First-principles data

formula & space group & system & method & remark & result \\
\hline
cubic VMn₂Co & Fm3̄m, no. 225 & - & GGA-PBEsol & doubtful & net magnetic moment μ 1.1 Bohr magnetons per atom \\
orthorhombic La₅Rh₂Bi & Fmmm, no. 69 & Sb-on-Bi substitution, sublattice concentration 1/4 & r²SCAN & doubtful: the k-mesh, or the interpolation on it, may be too coarse & a-axis length 11.51 Å; cell length b 11.65 Å \\
cubic VPd₃ & Pm3̄m, no. 221 & (111) surface plane, 6.6 Å thin film & r²SCAN & - & surface energy per unit area 1.6 J m⁻² \\
orthorhombic ordered AlAs₀.₇₅Sb₀.₂₅ & I2₁2₁2₁, no. 24 & Ge-on-Sb substitution, sublattice concentration 1/4 & r²SCAN & - & a-axis length 5.754 Å; cell length b 5.770 Å; cell parameter along the c axis 23.24 Å; mean dopant-site bond length (CN = 4) 2.472 Å; relative change in volume per atom -1.202 % \\
GaAlGe & - & thin film exposing the (110) face, ~11 Å thick, indexed on the ordered crystal's axes, outermost Al replaced by In & WC & - & workfunction 4.1 eV \\
MoRu6Al5 & Immm & - & vdW-DF2 & - & N(E) within ~0.4 eV of EF 0.528 states/eV per atom \\
orthorhombic La₃Cu₄P₄ & Immm, no. 71 & - & LDA & - & N(E) within ~0.4 eV of EF 0.372 states/eV per atom \\
hcp ruthenium & - & Al substitutional, sublattice concentration 1/36 & r²SCAN & - & a-axis length 2.703 Å; cell parameter along the c axis 4.273 Å; mean dopant-site bond length (CN = 12) 2.701 Å; relative change in volume per atom 0.176 % \\
tetragonal NbW₃Si₈ & P4/mmm, no. 123 & neutral Si vacancy (site 4 of 4), supercell of 48 atoms & HSE & - & N(E) within ~0.4 eV of EF 0.241 states/eV per atom \\
orthorhombic MgLa₂ & Cmcm, no. 63 & (001) surface plane, 11.4 Å thin film & GGA-PBEsol & doubtful: the cells may differ in a second way, such as a distortion that only some of them made, so their differences needn't come from the stated change & workfunction 3.3 eV \\
orthorhombic ordered Si₀.₅Ge₀.₃Sn₀.₂ & Imm2, no. 44 & neutral Ge antisite on the Sn site (next to 2 Ge and 2 Si), relative to the pure elements, supercell of 30 atoms & r²SCAN & - & formation energy E_f -0.3 eV \\
tetragonal Ca₆TaO₈ & I4/mmm, no. 139 & N-on-O substitution (6-fold site), sublattice concentration 1/16 & SevenNet-0 (machine-learned potential) & - & ΔE_sub 2.2 eV \\
monoclinic CaCd₃Zn₂N₂As₂ & Pm, no. 6 & - & WC & - & N(E) within ~0.4 eV of EF 0.129 states/eV per atom \\
Ca6Pd2Ge & P-62m & (10-10) surface, 6.7 Å film & HSE & - & theoretical band-gap energy 0.0 eV \\
Ni3ZnN & Pm-3m & B substituting for N, 1 in 8 & LDA & doubtful: it includes the strain energy of another functional's geometry & ΔE_sub 1.0 eV \\
orthorhombic Ca₂Zn₃Ge & Pmc2₁, no. 26 & - & PET-OMat-S (machine-learned potential) & - & GH 30.12 GPa; Young's modulus (Voigt–Reuss–Hill average) 74.14 GPa; Poisson's ratio (Voigt–Reuss–Hill average) 0.231; polycrystalline longitudinal sound velocity 4.349 km/s; isotropic aggregate VS 2.573 km/s; Debye characteristic temperature from elastic data 306.5 K \\